{"formula": "LaYZnGaGeAsO2", "sg": "R3m, No. 160", "xc": "r2SCAN", "energy above competing phases [meV/atom]": 77}
{"formula": "K3AuO", "sg": "Pm-3m", "xc": "r2SCAN", "remark": "with spin-orbit coupling", "energy above competing phases [meV/atom]": 31}
{"formula": "Y4ZrN3Cl4", "sg": "R-3m", "xc": "r2SCAN+D4", "energy above competing phases [meV/atom]": 31}
{"formula": "Au3Ge2Si3P6", "sg": "I-43m, No. 217", "xc": "r2SCAN", "remark": "with spin-orbit coupling", "energy above competing phases [meV/atom]": 41}
{"formula": "HgCd2ZnSb4", "sg": "Pc, No. 7", "xc": "HSE06", "energy above competing phases [meV/atom]": 26}
{"formula": "Pt3B2", "sg": "R-3c, No. 167", "xc": "r2SCAN", "energy above competing phases [meV/atom]": 10, "states at Fermi level [per eV per atom]": 0.13}
{"formula": "SrLa7Ni4Se8S8", "sg": "Cm, No. 8", "xc": "r2SCAN", "energy above competing phases [meV/atom]": 26, "states at Fermi level [per eV per atom]": 0.11}
{"formula": "Sn7As6Te", "sg": "R-3, No. 148", "xc": "r2SCAN", "remark": "with spin-orbit coupling", "energy above competing phases [meV/atom]": 53}